| Compound | Space group | Case | Theory | Result |
|---|---|---|---|---|
| zircon-type dysprosium vanadate | - | conduction-band electrons | r²SCAN+SOC | S at carrier concentration 1e+18 cm⁻³ and T = 300 K -515 μV/K; S at carrier concentration 1e+19 cm⁻³ and T = 300 K -319 μV/K; S at carrier concentration 1e+20 cm⁻³ and T = 300 K -140 μV/K; S at carrier concentration 1e+21 cm⁻³ and T = 300 K -38 μV/K |
| calcium silicon nitride | Pbca | - | r²SCAN | highest polar LO phonon frequency 1033 cm^-1 |